Calculated properties

formula & symmetry & system & method & remark & result \\
\hline
amorphous SnO$_2$ with one added K atom & - & charge +1, mean over cells' lowest sites & r²SCAN & this method missed its lab check; a learned potential made the glass & minimum interatomic distance to K 2.48 Å \\
non-crystalline Al$_2$O$_3$ with 7.2 F atoms per square nanometre & - & ligand transfer F* + GaCl3 → Cl* + GaFCl2, which hands Cl to a top Al atom (originally bonded to 2 O and 2 F), 1.11 nm² cell & rev-vdW-DF2//r2SCAN+rVV10 & not checked against measurements; one patch of a glass that a learned potential made; the surface is metastable, as it has a lower form & E$_{ads}$ of the reactant prior to reaction (more negative = stronger binding) -1.22 eV; overall reaction energy, separated reactants to separated products 0.58 eV; E(adsorbed products) − E(separated reactants) -0.22 eV; product desorption energy 0.81 eV \\
zinc blende BAs & - & point defect K$_{\mathrm{i}}$, in the lowest form on its migration path & HSE & not checked against measurements & V$_{rel}$ (q = +1, E$_F$ = VBM) 30.5 Å3; relaxation volume (charge state +1, electron reservoir at the CBM) 29.4 Å3 \\
hydroxylated anatase TiO2(001), with 4.7 terminal OH per nm² & - & C atom (bonded to O and 2 C; one of 2 alike) of intact adsorbed acetylacetone (enol), coverage 0.78 per nm² & r2SCAN ΔSCF on r2SCAN+rVV10 geometries & not checked against measurements; the real surface's full reconstruction is left out; less sure, as electrons probably drifted into a level that the hole pulls down & core-electron binding-energy shift of C 1s relative to C bonded to O and 2 C in Hacac vapour, C–O 1.25 Å, C–C 1.43 to 1.50 Å 0.16 eV; final-state (screening) part of the C 1s shift (relative to C bonded to O and 2 C in gaseous Hacac, C-O 1.25 Å, C-C 1.43 to 1.50 Å) -1.30 eV \\
diffusion of the pair of substitutional Si and a vacancy on Rh sites in bulk CsCl-type RhAl & - & - & RPBE & not checked against measurements & migration energy barrier 3.09 eV \\
amorphous InGaZnO$_4$ surface carrying 6.9 × 10¹⁴ OH/cm² & - & band of the O-H stretch of hydrogen-bonded OH bonded to Al, Ga and In (one mode per cell) at the reacting site after the step O-H* + O-AlMe2* → (O)2AlMe* + CH4 (earlier: AlMe3 monomer binds at O-H and loses Me as CH4), 1.2 nm² cell & r2SCAN+rVV10 & one small patch, and a learned potential made the glass; noisy force constants; the product may have lower forms & Cartesian interatomic force constant along the bond 35.2 eV/Å² \\
α-cristobalite SiO2(101) with 4.9 single silanols per nm² & - & reaction O-SiH2(OH)* + H2O → O-SiH(OH)2* + H2 (co-reactant's ligand exchange; following O-H* + SiH2(NEt2)2 → O-SiH2(NEt2)* + HNEt2 and then O-SiH2(NEt2)* + H2O → O-SiH2(OH)* + HNEt2; the grafted Si is bonded to one O of the surface), 1.63 nm² cell & RPBE//r2SCAN+rVV10 & not checked against measurements & E(pre-reaction complex) − E(surface) − E(gas-phase reactant) -0.41 eV; overall reaction energy ΔE (isolated reactants → isolated products) -0.86 eV; energy change on going from infinitely separated reactants to surface-bound products, before any desorb -0.83 eV; desorption energy of the gas-phase product -0.03 eV \\
non-crystalline AlF$_3$ & - & ligand transfer F* + B(CH3)3 → CH3* + BF(CH3)2, which hands CH3 to a top Al atom (originally bonded to 5 F), 1.39 nm² cell & transition-state theory on RPBE//r2SCAN+rVV10 & r2SCAN+rVV10 missed its lab check on barriers; a higher saddle may lie on the way; one site of one small amorphous model & log10 of the pseudo-first-order rate constant in s⁻¹ per free site, from the gas at 1 Torr and 150 °C -13.6; log10 of the pseudo-first-order rate constant in s⁻¹ per free site, from the gas at 1 Torr and 250 °C -11.0; log10 of the pseudo-first-order rate constant in s⁻¹ per free site, from the gas at 1 Torr and 350 °C -9.2 \\
baddeleyite-type HfO$_2$ & - & (In$_{\mathrm{Hf}}$ + Ti$_{\mathrm{Hf}}$) complex, in its lowest form at each charge & DD-r2SCAN & the pair may not be bound; not checked against measurements & V$_{rel}$ (q = -3, E$_F$ = VBM) 10.8 Å3; relaxation volume (charge state -3, electron reservoir at the CBM) 7.1 Å3 \\
TaC & Fm-3m & free-standing 1.93 nm thick (111) film, 15 atomic layers, both faces Ta-terminated, 300 K, current along [10-1] & r²SCAN & not checked against measurements & ballistic conductance per width G/W at -0.2 eV relative to the Fermi level 13.4 G₀/nm; ballistic conductance per width G/W at -0.1 eV relative to the Fermi level 14.4 G₀/nm; ballistic conductance per width G/W at +0.1 eV relative to the Fermi level 12.3 G₀/nm; ballistic conductance per width G/W at +0.2 eV relative to the Fermi level 12.7 G₀/nm \\
otherwise Cl-covered Ge(001)-2×1 & - & reaction BCl3(g) → BCl2* + Cl* (dissociative adsorption) at the two atoms of one dimer (bare Ge and bare Ge), 2.56 nm² cell & transition-state theory on r2SCAN+rVV10 & this method missed its lab check on barriers; a barrierless path may exist & lg(r/s⁻¹) per free surface site, gas → TS, 1 Torr, 300 °C 4.5; lg(r/s⁻¹) per free surface site, gas → TS, 1 Torr, 400 °C 4.1; lg(r/s⁻¹) per free surface site, gas → TS, 1 Torr, 500 °C 3.8; log10 k (s⁻¹) for barrier crossing from the adsorbed state, 300 °C 10.9; log10 k (s⁻¹) for barrier crossing from the adsorbed state, 400 °C 11.0; log10 k (s⁻¹) for barrier crossing from the adsorbed state, 500 °C 11.1 \\
phosphorus grain boundary diffusion in fcc rhodium at the Σ9 (221)[1$\bar{1}$0] symmetric tilt GB & - & - & r²SCAN & this method missed its lab check & ΔE$_{sub}$ of P relative to the most stable P state there 0.57 eV; energy difference between the substitutional P–vacancy pair on Rh sites and the most stable state of P there 1.57 eV; interstitial or interstitialcy P defect energy, with the most stable P state there as zero 0.00 eV \\
extra Ni atom in amorphous SiOₓ with x = 1.75 & - & charge -1, Fermi level at mid-gap, mean over cells' lowest sites & r2SCAN+rVV10 on r2SCAN geometries & not checked against measurements; the glass is a bond-switching model & incorporation energy with respect to bulk Ni 3.39 eV; E$_{sol}$ (ref. free Ni atom) -1.46 eV \\
amorphous Ti54Al36O10 & - & melt-quenched & r2SCAN on PBEsol geometries & a learned potential made the glass & DOS at E$_F$ 0.76 states/(eV atom) \\
rutile MgF$_2$ & #136 & point defect Au$_{\mathrm{Mg}}$ & G₀W₀@r2SCAN + r2SCAN relaxation energies & spin-orbit coupling matters here, and is left out; less sure for a partly filled d or f shell; the host's gap may be too narrow; not converged with the cell's size; not checked against measurements & ε(1−/0) − E$_v$ 7.38 eV \\
amorphous In-Zn oxide (In:Zn = 1:2) & - & O atom (bonded to 1 In and 3 Zn; 3.15 Å from the defect) at an O vacancy (charge 0; the missing O was bonded to 2 In and 1 Zn; nearest metals Zn at 1.6 Å, In at 1.7 Å, In at 1.8 Å, In at 3.3 Å and Zn at 3.6 Å) & r²SCAN & such values missed their lab check; a learned potential made the glass & NQCC C_Q for ¹⁷O 2.29 MHz; quadrupolar asymmetry 0.45 \\
amorphous Ga-Zn oxide (Ga:Zn = 2:1) & - & O atom (bonded to 2 Ga and 1 Zn; 2.78 Å from the defect) at an O vacancy holding two H (charge +2; as one H on metal and a hydroxyl; the missing O was bonded to 2 Ga and 2 Zn; nearest metals Ga at 1.7 Å, Ga at 2.3 Å, Zn at 2.4 Å, Zn at 2.5 Å and Ga at 3.5 Å) & r²SCAN & such values missed their lab check; a learned potential made the glass & NQCC C_Q for ¹⁷O 4.71 MHz; quadrupolar asymmetry 0.29 \\
Ge3≡Ge• dangling bond near the GeO$_2$/Ge(001) interface & - & 0.9 Å into the Ge from interface 1, total charge 0, reaction: Ge-F + H2O → Ge-OH + HF & RPBE & one path at one site in one model; not checked against measurements & initial state (IS) energy with the noninteracting neutral passivated defect and H$_2$O gas molecule as the reference 0.38 eV; energy of the final state with respect to the neutral passivated site alone and a free H$_2$O molecule 0.51 eV \\
a shorted capacitor of wurtzite Al0.67Sc0.33N (0001) between Ti-ended TiN(111) electrodes & - & 8 cation planes thick, ordered alloy with zigzag chains of the rarer cation, rock-salt TiN strained to fit the film, abrupt single-domain model, with Nb in place of the metal of the electrode's first plane at its top interface, polarized away from the top interface & LDA on r2SCAN+rVV10 geometries & the same calculation in HSE06 missed its lab check; the electrode is strained by up to 5.6% & φ$_{Bn}$ at the interface where P points from the electrode into the film 0.51 eV; Φ$_n$ (P pointing toward the interface) 1.43 eV; p-type SBH (polarization away from the interface) 2.35 eV; hole Schottky barrier height with polarization pointing toward the interface 1.43 eV \\
amorphous InGaO_x (In/Ga = 2/1) & - & O atom (bonded to 3 In and 1 Ga; 2.45 Å from the defect) at an O vacancy holding one H (charge -1; as H on metal; the missing O was bonded to 2 In and 2 Ga; nearest metals In at 1.9 Å, Ga at 2.1 Å, In at 2.2 Å, Ga at 2.3 Å and Ga at 3.4 Å) & r²SCAN & not checked against measurements; a learned potential made the glass; it may ionize in a larger cell; metals trap two of the electrons, and in HSE06 such forms are almost never as stable as charge +1; includes a lasting rearrangement of the glass; without the cell's charged background, about 0.2 eV higher per unit of positive charge; with the core hole its sign may differ & ΔE$_B$(O 1s, initial state) with respect to the pristine-film O average 0.32 eV; initial-state O 1s core-level shift (CLS) from the same atom's binding energy in the pristine structure 0.15 eV \\
hafnium silicide (HfSi$_2$) & #63 & freestanding 1.7-nm-thick (010)-oriented thin film, 11 atomic layers, both faces Si-terminated and cut 2.10 Å above the next Hf layer, 300 K, current along [001] & PBEsol on rescaled r2SCAN geometries & not checked against measurements & ballistic conductance per width G/W at -0.2 eV relative to the Fermi level 13.4 G₀/nm; ballistic conductance per width G/W at -0.1 eV relative to the Fermi level 13.2 G₀/nm; ballistic conductance per width G/W at +0.1 eV relative to the Fermi level 11.0 G₀/nm; ballistic conductance per width G/W at +0.2 eV relative to the Fermi level 10.8 G₀/nm \\
indium phosphide (InP) & #216 & Cd_In substitutional defect at a 30° Shockley partial with P core, Burgers vector 1/6⟨112⟩, line along ⟨110⟩, glide plane (111), core structure: glide set, with its core atoms paired along the line, one defect per 16.7 Å of line & r²SCAN & this method missed its lab check in Si; includes the potential of a charged line, which depends on the cell & binding energy to the dislocation in charge state -1 (positive = attractive) 0.38 eV \\
F-terminated m-HfO$_2$($\bar{1}$11) (18.3 F nm⁻²) & - & reaction Hf(CH3COO)2* + F* + CH3COOH(g) → Hf(CH3COO)3* + HF(g) at a top Hf atom (originally bonded to 6 F; already out on the surface, 6.3 Å from its lattice site), in a rebuilt form of the surface, 1.31 nm² cell & RPBE//r2SCAN+rVV10 & not checked against measurements; includes a rearrangement of the surface; the last uptake includes an O atom's return to its site; the surface has many rebuilt forms, and lower ones may exist; the surface is metastable, as it has a lower form & ΔE$_{uptake}$ of the ligand 0.30 eV \\
non-crystalline La$_2$Hf$_2$O$_7$ & - & reaction Hf-O + HF → Hf-F + H-O of one molecule with one Hf-O bond, at one 2.27 Å bond picked for a low transition state, with the attacked Hf bonded to 6 O, and the leaving O to 2 Hf and 2 La at angles of 90°, 97° and 171° to the bond, in the product & r2SCAN+rVV10 & a learned potential made the glass; other bonds change too; the molecule falls apart with no barrier; the attacked bond doesn't fully break & QTAIM charge of the attacked Hf center 2.60 e; atoms-in-molecules (AIM) net charge of the leaving oxygen -1.35 e; net Bader charge on the reacting molecule's F -0.82 e; net atomic charge of the transferred H from Bader analysis 0.61 e \\
Si & #227 & Ru substituting for Si at an undissociated screw dislocation, Burgers vector 1/2⟨110⟩, line along ⟨110⟩, core structure: glide set, reconstructed with a double period, one defect per 15.4 Å of line & dielectric-dependent r2SCAN hybrid on r2SCAN geometries & the same calculation in r2SCAN missed its lab check & binding energy to the dislocation in charge state 0 (positive = attractive) 0.18 eV \\
Ru(0001), with a quarter layer of O in hcp hollows (2×2) & - & Br atom (in Br3Ti; bonded to Ti) of reacted TiBr4 (split into Br3Ti (on O and Ru) and Br (on Ru)), coverage 0.99 per nm² & PBEsol ΔSCF on r2SCAN+rVV10 geometries & not checked against measurements; other products may be lower & Br 3d5/2 BE shift (after adding the work function of the surface without adsorbates, reference: Br attached to Ti in TiBr$_4$ vapor) -2.44 eV \\
Ca at the Σ3 (111)[1$\bar{1}$0] symmetric tilt grain boundary of bcc Mo & - & substituting for Mo 1.9 Å from the boundary plane, one solute atom per 0.69 nm² & r²SCAN & this method missed its lab check & segregation energy ΔE$_{seg}$ from a bulk Mo substitutional site (negative if bound) -1.21 eV \\
gaseous InH & - & name: indium monohydride & binary-encounter-Bethe (BEB) theory on G0W0 levels//ωB97X-D3(BJ) & this method missed its lab check & maximum total EI cross section 5.50 Å² \\
cubic Y2O3 & Ia-3 & Ca on Y's site next to Hf on Y's site, charge -1, spin 1/2, on the Y site with 6 O at a mean 2.28 Å and the Y site with 6 O at a mean 2.28 Å, about C1 symmetry, nucleus: Y with 6 O at 2.27 to 2.35 Å, with the most spin & DD-PBE0 on HSE06 geometries & - & Voronoi spin population of the atom 0.174 electrons \\
fluorinated β-Ga$_2$O$_3$(010), θ(F) = 11.6 nm⁻² & - & ligand transfer F* + SiCl2(CH3)2 → Cl* + SiFCl(CH3)2, which hands Cl to a top Ga atom (originally bonded to 3 F and 2 O), 1.37 nm² cell & rev-vdW-DF2//r2SCAN+rVV10 & not checked against measurements; the ligand ends on another atom; the surface is metastable, as it has a lower form & ΔE$_{rxn}$ from the most strongly bound state found to the separated products 0.82 eV \\
a Si dangling bond (backed by three Si) near the interface of Al2O3 on Si(001) & - & 0.9 Å into the Si from interface 1, the upper (001) face of Si against Al2O3, total charge 0, reaction: Si-H + NH3 → Si-NH2 + H2 & r²SCAN & one path at one site in one model; an end point may not be fully relaxed; more than one step, with one saddle converged; the path dips below its start; not checked against measurements & forward barrier height 0.91 eV \\
the gas-phase oxidative addition RhCl(PF3) + HF → RhHClF(PF3) & - & - & transition-state theory with Eckart tunneling on PW6B95-D3(BJ)//ωB97X-D3(BJ) & the same calculation in ωB97M-V missed its lab check on rates; needs a change of spin, so may be far slower; another path, which needs no crossing of spins, may set the rate; may be far slower at low pressure & log₁₀ k$_∞$ at 100 °C (singlet PES, k$_∞$ in cm³ molec⁻¹ s⁻¹) -17.5; log₁₀ k$_∞$ at 200 °C (singlet PES, k$_∞$ in cm³ molec⁻¹ s⁻¹) -16.6; log₁₀ k$_∞$ at 300 °C (singlet PES, k$_∞$ in cm³ molec⁻¹ s⁻¹) -16.0; log₁₀ k$_∞$ at 400 °C (singlet PES, k$_∞$ in cm³ molec⁻¹ s⁻¹) -15.5 \\